TaAs (tantalum arsenide) (I41md, tetragonal), Si_{As}, 1 in 18 by HSE06 (remark: doubtful) => substitution energy 0.69 eV
L10 VIr (P4/mmm, tetragonal), Sn_{Ir}, 1 in 16 by r2SCAN+SOC (remark: doubtful: it includes the strain energy of another functional's geometry) => substitution energy 0.89 eV
Cu2SnCl6 (R3, rhombohedral), I_{Cl} (site 2 of 2), 1 in 24 by SevenNet-l3i5+D3(BJ) (machine-learned potential) => substitution energy 0.53 eV
2H-indium arsenide, Ti_{In}, 1 in 18 by LDA (remark: doubtful: it includes the strain energy of another functional's geometry) => substitution energy 0.17 eV
B11 TiAu (P4/nmm, tetragonal), Re_{Au}, 1 in 16 by GGA-PBEsol => substitution energy 1.77 eV
Mn3CuAl4 (P4/mmm), Cd substituting for Mn (site 2 of 2), 1 in 12 by r²SCAN (remark: doubtful) => substitution energy 1.62 eV
ScRh6As4 (P-6m2, hexagonal), Sb_{As} (9-fold site), 1 in 12 by r²SCAN => substitution energy 0.45 eV
alpha-diplatinum silicide, Ag_{Si}, 1 in 8 by mBEEF (remark: doubtful: it includes the strain energy of another functional's geometry) => substitution energy 3.46 eV
tetradymite-type Bi2Se2Te, O_{Se}, 1 in 14 by r2SCAN+D3(BJ)-ATM (remark: doubtful: it includes the strain energy of another functional's geometry) => substitution energy -0.54 eV
CaYRh4Ge4 (P4/mmm, tetragonal), Zr_{Y}, 1 in 4 by r²SCAN => substitution energy 1.26 eV
Sr2CaSnTe4 (P2/m, monoclinic), Al_{Sn}, 1 in 4 by rev-vdW-DF2 (remark: doubtful: it includes the strain energy of another functional's geometry) => substitution energy 0.85 eV
La2Ni3CuAs4 (P-4m2, tetragonal), Au_{Cu}, 1 in 4 by GGA-PBEsol => substitution energy 0.39 eV
Fe5Si3 (P63/mcm), Co substituting for Si, 1 in 12 by GGA-PBEsol => substitution energy 1.86 eV
Li2MgCl4 (Cmmm, orthorhombic), Zn_{Mg}, 1 in 4 by LDA (remark: doubtful: it includes the strain energy of another functional's geometry) => substitution energy 2.43 eV
Ti2RhC (R-3m, rhombohedral), S_{C}, 1 in 7 by r2SCAN+SOC (remark: doubtful: it includes the strain energy of another functional's geometry) => substitution energy -0.05 eV
In4GaAlN6 (R3), Ge substituting for In (site 2 of 2), 1 in 8 by MS-B86bl (remark: doubtful: it includes the strain energy of another functional's geometry) => substitution energy 0.56 eV
LuB2C (Pbam), S substituting for C, 1 in 8 by PET-MAD-S 1.6 (machine-learned potential) => substitution energy 1.69 eV
Mg5Ni (P-62m, hexagonal), Sn_{Mg} (next to 10 Mg and 2 Ni), 1 in 30 by GGA-PBEsol (remark: doubtful) => substitution energy -0.68 eV
IrGe4 (P3121), Ca substituting for Ir, 1 in 6 by SCAN (remark: doubtful: it includes the strain energy of another functional's geometry) => substitution energy 2.70 eV
Mg2Sc3Pd3 (P63/mcm, hexagonal), Ti_{Sc}, 1 in 12 by GGA-PBEsol => substitution energy 0.85 eV
In4SbTe3 (I4/mmm), Br substituting for Te (site 2 of 2), 1 in 12 by GGA-PBEsol => substitution energy -0.50 eV
3R-MoS2 (R3m), Ge substituting for Mo, 1 in 16 by rVV10 => substitution energy 4.77 eV
Si4C (Imm2, orthorhombic), As_{Si} (site 2 of 5), 1 in 40 by LDA (remark: doubtful: it includes the strain energy of another functional's geometry) => substitution energy 1.39 eV
TlBr (thallium bromide) (P63/mmc, hexagonal), Pb_{Tl}, 1 in 18 by r²SCAN (remark: doubtful) => substitution energy 1.27 eV
Sc5Si3 (P63/mcm), Ba substituting for Sc (8-fold site), 1 in 20 by r²SCAN => substitution energy 3.40 eV
HfAlC2 (P4/mmm, tetragonal), Zn_{Al}, 1 in 8 by HSE06 => substitution energy 2.25 eV
CaCuO2 (P4/mmm, tetragonal), W_{Ca}, 1 in 8 by r2SCAN+rVV10 => substitution energy 4.56 eV
PoSbI (C2/m, monoclinic), Sn_{Sb}, 1 in 12 by rVV10 => substitution energy -0.01 eV
Sc2Sb2S3Se3 (R3m, rhombohedral), Cl_{S} (site 1 of 3), 1 in 12 by r2SCAN+D3(BJ) => substitution energy 0.08 eV
LiLaPtSn (F-43m), Ag substituting for Pt, 1 in 8 by r2SCAN+SOC => substitution energy 1.85 eV
ZnAl2O4 spinel (Fd-3m), Nb substituting for Zn, 1 in 8 by r²SCAN => substitution energy 3.91 eV
CdHgTe2 (P3m1), Au substituting for Hg (site 2 of 2), 1 in 8 by PET-OMat-S+D3(BJ) (machine-learned potential) => substitution energy 0.48 eV